DFT results

| formula | symmetry | theory | result |
|---|---|---|---|
| CaPaV2O8 | I-4m2 | r2SCAN meta-GGA | Pa 6d orbital occupancy per atom 1.5; band center ε_6d − EF of occupied Pa states -6.21 eV; Pa 5f orbital occupancy per atom 1.5; band center ε_5f − EF of occupied Pa states -4.27 eV; V 3d orbital occupancy per atom 3.0; band center ε_3d − EF of occupied V states -5.87 eV |
| Zr6AuTe2 | P-62m, no. 189 | r2SCAN meta-GGA | interband contribution to ε2 at 3 eV 15; interband contribution to ε2 at 5 eV 8.0 |
| SrRu2Si2 | Fddd, no. 70 | r2SCAN meta-GGA | 44 component of the elastic stiffness tensor in Voigt notation 55.6 GPa; 55 component of the elastic stiffness tensor in Voigt notation 66.5 GPa; 66 component of the elastic stiffness tensor in Voigt notation 50.5 GPa |
| KNaRuBr6 | P312, no. 149 | r²SCAN+rVV10 | magnetic moment 0.00 μB per atom |
| La6AgAl | I4/mmm, no. 139 | r2SCAN meta-GGA | ΔEf -0.16 eV atom⁻¹ |
| Sr2Ca5Ag2 | Cmce | r2SCAN meta-GGA | magnetic moment at the Sr site 0.08 Bohr magnetons |
| Gd3AcV4O16 | C222, no. 21 | r2SCAN meta-GGA | electron DOS mass mde 0.92 m_0; NC (300 K) 2.2e+19 cm⁻³; energy of the next same-spin conduction band above the lowest conduction band 0.31 eV; energy separation to the opposite-spin conduction band minimum 0.04 eV; effective mass (holes) 3.9 m_0; hole DOS effective mass 11 m_0 |
| CuGa2 | I4/mcm, no. 140 | r2SCAN meta-GGA | interband contribution to ε2 at 0.5 eV 58; interband contribution to ε2 at 0.75 eV 36; interband contribution to ε2 at 1 eV 31; interband contribution to ε2 at 1.25 eV 26; interband contribution to ε2 at 1.5 eV 28; interband contribution to ε2 at 2 eV 31 |